DFT results

[LAK with a full core hole on r²SCAN geometries] amorphous InGaZnO4 of low density (4.75 g/cm³), O atom (neighbours In at 2.09 Å (which has 5 O), In at 2.14 Å (5 O), In at 2.22 Å (5 O), In at 2.32 Å (5 O); 2.66 Å from the defect) at an O vacancy (charge +2; the missing O was bonded to 3 In; nearest metals In at 2.3 Å, In at 2.5 Å, In at 2.7 Å, Ga at 3.2 Å and Ga at 3.6 Å), 1 eV broadening, energy scale calibrated to ZnO's measured peak (remark: not checked against measurements; a learned potential made the glass): O K-edge XANES peak height (absolute cross section, peak 1 of 2) = 1.10 Mb, O K-edge XAS peak cross-section (peak 2 of 2) = 0.62 Mb